- SrCa2Al (P4/mmm): r²SCAN calculated density 2.186 g/cm³, avg. NN distance r_NN 3.400 Å, lattice parameter a 3.839 Å, unit-cell edge length c 10.04 Å, mean distance d_avg of the 8 nearest atoms from the Al site 3.254 Å